With DFT (PBEsol), we obtain for cubic KAg3Li4S4 (P-43m) an E_form of -0.8 eV atom⁻¹. With PET-OMat-S (machine-learned potential), we obtain for rhombohedral MoSn2Te6 (R-3) (remark: doubtful: it includes the strain energy of another functional's geometry) an E_form of -0.1 eV atom⁻¹. Calculations on hexagonal Pd4InBi (P-6m2) with SCAN (remark: doubtful: it includes the strain energy of another functional's geometry) yield an E_form of -0.3 eV atom⁻¹. Calculations on orthorhombic Ba3In2O3S3 (Imm2) with PBE+D3 yield an E_form of -1.9 eV atom⁻¹. Calculations on NbVN2 (Pmm2) with DFT (PBEsol) yield an E_form of -1.3 eV atom⁻¹. Calculations on rhombohedral In3Ge2 (R-3m) with DFT-LDA yield an E_form of 0.2 eV atom⁻¹. With SevenNet-l3i5 (machine-learned potential), we obtain for tetragonal NaAg2PS4 (I-42m) an E_form of -0.4 eV atom⁻¹. Calculations on tetragonal AgCo2Ni (P4mm) with DFT (PBE) yield an E_form of 0.2 eV atom⁻¹. Calculations on monoclinic Rb4Fe2O5 (C2/c) with PBE+U yield an E_form of -1.7 eV atom⁻¹. Calculations on monoclinic Ge2SiN4 (P21/m) with r2SCAN meta-GGA (remark: doubtful: it includes the strain energy of another functional's geometry) yield an E_form of -0.6 eV atom⁻¹. Calculations on trigonal Hf2TiC2N (P-3m1) with MACE-MPA-0 (machine-learned potential) yield an E_form of -1.3 eV atom⁻¹. With rev-vdW-DF2, we obtain for rhombohedral B6N5Sb (R32) an E_form of -0.4 eV atom⁻¹. Calculations on monoclinic MgCdZn2S4 (Cm) with PBE+D3(BJ) yield an E_form of -1.0 eV atom⁻¹. Calculations on orthorhombic Sr2YInTe5 (Cmc21) with optB88-vdW (remark: doubtful: it includes the strain energy of another functional's geometry) yield an E_form of -1.3 eV atom⁻¹. Calculations on monoclinic In4PAs2Sb (Cm) with optB86b-vdW (remark: doubtful: it includes the strain energy of another functional's geometry) yield an E_form of -0.1 eV atom⁻¹. With rev-vdW-DF2, we obtain for orthorhombic ordered PbS0.25Se0.75 (Pmm2) an E_form of -0.6 eV atom⁻¹.